First-principles data

Task: estimate the DFT-PBEsol result for substitutional In on the Ge site in YTaGe (P4/nmm) (1-in-8 replacement).
Answer: DOS within ~0.4 eV of E_F 0.768 states/eV per atom

Q: What does DFT-PBEsol give for substitutional Bi on the Te site in Ag2ZnGeTe4 (I-4) (1-in-16 replacement)?
A: The energy of substitution is 1.12 eV.

Q: What does DFT-PBEsol give for CaIrCoSi2 (I-4m2)?
A: The bulk modulus is 139 GPa.

Q: What does DFT-HSE06 give for CaLa2ZrO6 (010) (P2_1/c) (d_slab = 9.0 Å)?
A: The E_surf is 1.02 J m⁻².

Task: estimate the DFT-r2SCAN result for LaTaSi3 (P6_3/mmc).
Answer: ΔE_f -0.64 eV per atom

Q: What does DFT-HSE06 give for LaRh2Zn5 (010) (Immm) (d_slab = 7.5 Å)?
A: The DOS within ~0.2 eV of E_F is 0.390 states/eV per atom.

Q: What does DFT-r2SCAN give for a neutral interstitial Li atom in ordered Mg0.5Hg0.5SnTe2 (P2/m) (32-site supercell, all Δμ = 0 relative to the elemental phases)?
A: The ΔE_f is -0.89 eV.

Q: What does OFR2 give for Al substituting for Ge (site 2 of 2) in V12SnGe3 (Pmmm) (1 in 6) (remark: doubtful: it includes the strain energy of another functional's geometry)?
A: The energy of substitution is 0.80 eV.

Q: What does DFT-PBEsol give for Nb4CoAs (P4/mcc) (remark: without LO-TO splitting)?
A: The highest-frequency Γ mode without LO–TO splitting is 316 1/cm.

Q: What does DFT-HSE06 give for substitutional Sb on the Ge site in Ca5GaGe2 (I4/mcm) (1-in-8 replacement)?
A: The DOS within ~0.4 eV of E_F is 0.458 states/eV per atom.

As measured, NpAs2 (P4/nmm) has an ordered moment of 1.45 μB (single crystal, for Np, ferromagnetic phase below 18 K, moments along c, neutron diffraction).
Task: estimate the DFT-HSE06 result for NpAs2 (P4/nmm).
Answer: DOS within ~0.2 eV of E_F 0.290 states/eV per atom, degree of spin polarisation around E_F 19.54 % and highest spin magnetic moment among all atomic sites 2.981 μ_B

Q: What does r2SCAN+SOC give for ScPd3Au3 (10-11) (R-3) (d_slab = 11.8 Å)?
A: The WF is 4.71 eV.

Q: What does optPBE-vdW give for V2RuIrRh8 (C2/m)?
A: The ΔE_f is -0.26 eV per atom.

Task: estimate the DFT-PBEsol result for Nb3SnC (Cmcm).
Answer: volume 15.9 Å³/atom

Q: What does mBEEF give for substitutional W on the Nb site (site 1 of 2) in ordered Hf0.5Zr0.5NbN2 (P3m1) (1-in-8 replacement) (remark: doubtful: it includes the strain energy of another functional's geometry)?
A: The energy of substitution is 2.42 eV.

Q: What does DFT-r2SCAN give for neutral Au on the Ga site (site 2 of 3) in Ca4AuGa3 (Pmm2) (32-site supercell, all Δμ = 0 relative to the elemental phases)?
A: The ΔE_f is -0.40 eV.

Task: estimate the DFT-PBEsol result for a neutral Au self-interstitial in Sr2Au2Sb (C2/m) (30-atom host supercell) (remark: doubtful: it relaxed to a cell whose proportions differ from the given one's by over 8%).
Answer: DOS within ~0.4 eV of E_F 0.407 states/eV per atom

Q: What does DFT-r2SCAN give for Pt substituting for Ti in Ti2InN (P63/mmc) (1 in 16)?
A: The DOS within ~0.4 eV of E_F is 0.464 states/eV per atom.

Q: What does DFT-r2SCAN give for the (100) surface of RuCu5 (C2/m) (15.4 Å film)?
A: The DOS within ~0.2 eV of E_F is 0.518 states/eV per atom.

Task: estimate the DFT-r2SCAN result for ReO3-type ScF3 (remark: doubtful).
Answer: hole effective mass (harmonic mean over directions) 3.423 m_0

Task: estimate the DFT-PBEsol result for Ta10W (100) (C2/m) (d_slab = 11.7 Å).
Answer: DOS within ~0.2 eV of E_F 1.107 states/eV per atom

Q: What does DFT-r2SCAN give for a neutral Se vacancy in Ba2TaS2Se2 (I4/mmm) (35-atom cell)?
A: The maximum displacement of a host atom from its unrelaxed position is 0.280 angstrom.

Task: estimate the PET-MAD-S 1.6+D3(BJ) (machine-learned potential) result for Br substituting for S (site 1 of 7) in In8SeS7 (Pm) (1 in 14).
Answer: energy of substitution 0.24 eV

Q: What does DFT-PBEsol give for substitutional Cu on the Ni site (next to 4 Mn, 4 Ni and 4 Pt) in Mn2FePt3Ni6 (P4/mmm) (1-in-24 replacement)?
A: The DOS within ~0.4 eV of E_F is 0.903 states/eV per atom, the degree of spin polarisation around E_F is -6.22 %, the net μ_spin per cell is 57.47 μ_B and the highest spin magnetic moment among all atomic sites is 3.396 μ_B.